Simulation summary

With rev-vdW-DF2 with HSE06 band edges, we obtain for a Pt-on-Zr substitution in ZrO2 (space group P42/nmc, #137) (μ_i = μ_i(pure element) for every species) (remark: not checked against measurements) a defect formation energy E^f for a mid-gap Fermi level of 10.46 eV and a q minimizing the formation energy E_f(q) at E_F = E_g/2 above the VBM of 0.00 e.

Calculations on In on Sn's site in alpha-SnO (space group P4/nmm) (with the pure elements as reservoirs) with rev-vdW-DF2 with HSE06 band edges (remark: an unsure finite-size correction; not checked against measurements) yield a defect formation energy E^f for a mid-gap Fermi level of 0.29 eV and a q minimizing the formation energy E_f(q) at E_F = E_g/2 above the VBM of -1 e.

Calculations on a Zr-on-Cd substitution in wurtzite CdS (space group P63mc, #186) (μ_i = μ_i(pure element) for every species) with r²SCAN+rVV10 with HSE06 band edges (remark: not checked against measurements) yield a defect formation energy E^f for a mid-gap Fermi level of -2.05 eV and a q minimizing the formation energy E_f(q) at E_F = E_g/2 above the VBM of 2 e.

Calculations on a Na-on-Mg substitution in normal spinel Al2MgO4 (μ_i = μ_i(pure element) for every species) with r²SCAN with HSE06 band edges (remark: not checked against measurements) yield a defect formation energy E^f for a mid-gap Fermi level of 3.31 eV and a q minimizing the formation energy E_f(q) at E_F = E_g/2 above the VBM of -1 e.

Calculations on C on As's site in As2Se3 (space group C2/m) (on the 4i site with 3 Se neighbours at a mean 2.47 Å, with the pure elements as reservoirs) with rev-vdW-DF2 with HSE06 band edges (remark: not checked against measurements) yield a defect formation energy E^f for a mid-gap Fermi level of 3.08 eV and a q minimizing the formation energy E_f(q) at E_F = E_g/2 above the VBM of 1 e.

Calculations on a B-on-In substitution in InAs (μ_i = μ_i(pure element) for every species) with HSE06 (remark: not checked against measurements) yield a defect formation energy E^f for a mid-gap Fermi level of 2.08 eV, a q minimizing the formation energy E_f(q) at E_F = E_g/2 above the VBM of 0.00 e and an E_f(q = 0, E_F = E_VBM) of 2.08 eV.

Calculations on a Se-on-N substitution in AlN (μ_i = μ_i(pure element) for every species) with r²SCAN with HSE06 band edges (remark: not converged with the cell's size; not checked against measurements) yield a defect formation energy E^f for a mid-gap Fermi level of 3.92 eV and a q minimizing the formation energy E_f(q) at E_F = E_g/2 above the VBM of 1 e.

With HSE06, we obtain for F on O's site in HfZrO4 (space group P21) (an ordered alloy, on the 2a site with 2 Zr + 1 Hf + 1 O neighbours at a mean 2.21 Å, with the pure elements as reservoirs) (remark: not checked against measurements) a defect formation energy E^f for a mid-gap Fermi level of -0.96 eV, a q minimizing the formation energy E_f(q) at E_F = E_g/2 above the VBM of 1 e, an E_f(q = +1, E_F = E_VBM) of -3.84 eV, an E_f(q = 0, E_F = E_VBM) of 1.43 eV and an E_f(q = -1, E_F = E_VBM) of 6.83 eV.

With r²SCAN with HSE06 band edges, we obtain for a Ti-on-B substitution in zinc-blende BP (μ_i = μ_i(pure element) for every species) (remark: not converged with the cell's size; not checked against measurements) a defect formation energy E^f for a mid-gap Fermi level of 3.72 eV and a q minimizing the formation energy E_f(q) at E_F = E_g/2 above the VBM of 1 e.

With HSE06, we obtain for a Bi-on-Hf substitution in monoclinic HfO2 (space group P21/c, #14) (μ_i = μ_i(pure element) for every species) (remark: a hybrid suits this metal reservoir poorly; not checked against measurements) a defect formation energy E^f for a mid-gap Fermi level of 8.46 eV, a q minimizing the formation energy E_f(q) at E_F = E_g/2 above the VBM of -1 e, an E_f(q = +1, E_F = E_VBM) of 7.25 eV and an E_f(q = -1, E_F = E_VBM) of 11.30 eV.

With rev-vdW-DF2 with HSE06 band edges, we obtain for a Cu-on-Li substitution in trigonal NbLiO3 (μ_i = μ_i(pure element) for every species) (remark: not checked against measurements) a defect formation energy E^f for a mid-gap Fermi level of 3.33 eV and a q minimizing the formation energy E_f(q) at E_F = E_g/2 above the VBM of 1 e.

Calculations on an Ag-on-Si substitution in beta-Si3N4 (space group P63/m, #176) (μ_i = μ_i(pure element) for every species) with HSE06 (remark: not checked against measurements) yield a defect formation energy E^f for a mid-gap Fermi level of 8.31 eV, a q minimizing the formation energy E_f(q) at E_F = E_g/2 above the VBM of -2 e, an E_f(q = +1, E_F = E_VBM) of 11.12 eV, an E_f(q = 0, E_F = E_VBM) of 11.26 eV, an E_f(q = -1, E_F = E_VBM) of 12.20 eV and an E_f(q = -2, E_F = E_VBM) of 14.08 eV.

Calculations on C on In's site in bixbyite In2O3 (space group Ia-3) (on the 24d site with 6 O neighbours at a mean 2.19 Å, with the pure elements as reservoirs) with r²SCAN with HSE06 band edges (remark: not checked against measurements) yield a defect formation energy E^f for a mid-gap Fermi level of 2.68 eV and a q minimizing the formation energy E_f(q) at E_F = E_g/2 above the VBM of 1 e.

Calculations on interstitial Co in ScAl7N8 (space group Cm) (an ordered alloy, with the pure elements as reservoirs) with HSE06 (remark: a lower state may be missing; a hybrid suits this metal reservoir poorly; not checked against measurements) yield a defect formation energy E^f for a mid-gap Fermi level of 3.44 eV, a q minimizing the formation energy E_f(q) at E_F = E_g/2 above the VBM of 1 e, an E_f(q = +3, E_F = E_VBM) of -2.15 eV, an E_f(q = +2, E_F = E_VBM) of -1.20 eV, an E_f(q = +1, E_F = E_VBM) of 0.75 eV and an E_f(q = 0, E_F = E_VBM) of 4.61 eV.

Calculations on an interstitial Ni atom in β-Ga2O3 (space group C2/m, #12) (μ_i = μ_i(pure element) for every species) with rev-vdW-DF2 with HSE06 band edges (remark: a lower state may be missing; not checked against measurements) yield a defect formation energy E^f for a mid-gap Fermi level of 2.23 eV and a q minimizing the formation energy E_f(q) at E_F = E_g/2 above the VBM of 1 e.

With rev-vdW-DF2 with HSE06 band edges, we obtain for an interstitial Na atom in ordered InAs0.25P0.75 (space group P-43m, #215) (ordered alloy, elemental reference states for all atomic chemical potentials) (remark: a lower state may be missing; not checked against measurements) a defect formation energy E^f for a mid-gap Fermi level of 0.03 eV and a q minimizing the formation energy E_f(q) at E_F = E_g/2 above the VBM of 1 e.